{"compound": "hafnium vanadium boride (HfV2B6)", "space_group": "#166", "method": "TPSS", "remark": "doubtful: it includes the strain energy of another functional's geometry", "energy of mixing from HfB2 and VB2 in the P6/mmm structure [meV/atom]": 78.41}